When C on Al's site next to Zn on Al's site in α-Al2O3 [R-3c] (charge +2, spin 1, about C1 symmetry, nucleus: O with 4 Al at 1.88 to 2.05 Å, 4.48 Å from the atom with the most spin) is calculated with DD-PBE0 on HSE06 geometries (remark: the sign means little, as η is near 1), the ¹⁷O nuclear quadrupole coupling e²Qq/h is -0.94 MHz.

We ran DD-PBE0 on HSE06 geometries on the O-Si pair (O_i–Si_La) in A-La2O3 (charge +2, spin 1/2, about Cs symmetry, nucleus: La with 7 O at 2.33 to 2.69 Å, 3.55 Å from the atom with the most spin) and found that its spin density integrated over the atom's Voronoi cell is 0.007 electrons.

We ran r2SCAN on a Zn atom (bonded to 5 O; 3.79 Å from the defect) at interstitial H (charge -1; as H on metal; nearest metals In at 1.8 Å, Zn at 1.8 Å, Zn at 2.8 Å, Zn at 2.9 Å and Zn at 3.0 Å) in a-In-Zn-O (cation ratio In:Zn = 1:5) (remark: not checked against measurements; a learned potential made the glass; usually not the lowest form at this charge; without the cell's charged background, about 0.2 eV higher per unit of positive charge; with the core hole its sign may differ) and found that its initial-state contribution to the Zn 1s binding energy shift from the average over Zn atoms in the defect-free film is 0.04 eV and its Zn 1s binding energy shift in the initial-state approximation, relative to the same atom without the defect is 0.02 eV.

When the aqueous [Pd(C3H2O4)(OH)(H2O)]⁻ ion (square planar, singlet, ligand bound by 2 carboxyl O; ligand, in any protonation state: malonate) is calculated with B3LYP-D4/C-PCM with no outer waters, the bond length r(O-H) at the H bearing the most positive charge is 0.973 Å, the E_ZPE is 243.1 kJ/mol and the number of atoms coordinated to Pd is 4.

We ran BEEF-vdW on rescaled rev-vdW-DF2 geometries on inward diffusion of H at the Si-terminated ZrSi2(021) surface (axes c < a < b, the most weakly bound atom of an adsorbed layer of 9.8 H atoms/nm² (6 per cell), with the others left on the surface, from its most stable site up to 2.58 Å deep to that 2.58 to 5.16 Å deep) (remark: not checked against measurements) and found that its overall classical barrier height (ZPE excluded) is 0.35 eV.

When a F interstitial in cubic AlGa7As8 [F-43m] (atomically ordered alloy) is calculated with HSE06 (remark: a lower state may be missing; spin-orbit coupling matters here, and is left out; this method missed its lab check), the transition level (-1/+1) above E_v is 0.17 eV and the transition level (-1/+1) below E_c is 1.32 eV.

When Mn at a substitutional site in cubic C [Fd-3m] (charge 0, spin 1/2, about D2d symmetry, nucleus: Mn with 12 C at 1.76 to 2.57 Å, part of the defect and with the most spin) is calculated with r2SCAN on HSE06 geometries (remark: not checked against measurements), the C_Q(⁵⁵Mn) is 75.8 MHz.

We ran r2SCAN ΔSCF on r2SCAN+rVV10 geometries on a Zr atom (in C8H26N4Zr; bonded to 4 N, and to 2 O of the surface) of reacted Zr(NMe2)4 (turned into C8H26N4Zr (with H2 from the slab, on O)) on (001)-oriented monoclinic HfO2 after surface hydroxylation (7.6 × 10¹⁴ OH/cm² in bridging sites) (coverage = 0.95/nm2) (remark: not checked against measurements; other products may be lower; less sure for a transition metal in a compound) and found that its Zr 3d5/2 binding energy shift referenced to Zr bonded to 4 N in gas-phase tetrakis(dimethylamido)zirconium is 1.22 eV, its initial-state part of the Zr 3d5/2 shift (relative to Zr bonded to 4 N in gaseous Zr(NMe2)4) is 2.09 eV and its final-state (screening) part of the Zr 3d5/2 shift (relative to Zr bonded to 4 N in gaseous Zr(NMe2)4) is -0.87 eV.

We ran optB88-vdW on rev-vdW-DF2 geometries on an ordered monolayer of the amine C18H39N (R-NH2 → RNH2*, R = octadecyl) on pristine (100) face of ZrN (3.82 molecules per square nanometre, with 2 in the computational cell) (remark: this kind of calculation missed its lab check; such changes were mostly too negative; noisy by about 0.05 eV; its size may be too small, as electrons can leak through the layer) and found that its work function shift relative to the uncoated surface is -1.10 eV.

We ran r2SCAN+rVV10//rev-vdW-DF2 on SiH3CH3 adsorbed on Si-terminated NbSi2(10-12) precovered with 9.1 Cl per nm² (1.53 nm² cell) (remark: the layer has a lower arrangement that the search missed; the search may have missed a lower arrangement of the layer; may include a further rebuilding of the surface; a rough estimate, and no saddle) and found that its adlayer penetration energy, referenced to the gas-phase molecule is 0.91 eV.

When the reaction Mg-O + NH3 → Mg-NH2 + H-O of one molecule with one Mg-O bond in MgSiO3 glass (one reaction site selected for a low transition state, bond length 1.91 Å, 5 O on the attacked Mg, 1 Si and 2 Mg on the leaving O, angles to that bond at O of 88° and 170°) is calculated with r2SCAN+rVV10 (remark: this method missed its lab check on reaction energies; a learned potential made the glass; other bonds change too; the search is unsure in glasses with a metal; the attacked bond doesn't fully break), the energy of the product minus that of the free molecule plus the empty glass is -0.32 eV.

When a C atom (in C5HF4O2; bonded to H and 2 C, and to 2 Ti of the surface) of reacted hexafluoroacetylacetone (enol) (split into C5HF4O2 (on Ti), 2 × F (on Ti) and H (on Ti)) on bare Ti(0001) (coverage 0.84 per nm²) is calculated with r2SCAN+rVV10 (remark: other products may be lower), the r(C-H) is 1.09 Å, the C–C bond length is 1.48 Å, the d_min(C_ads–Ti_surf) is 2.46 Å, the longest C–Ti bond length to the surface is 2.60 Å and the height along the surface normal, measured from the adsorbate-free slab's topmost heavy atom is 2.2 Å.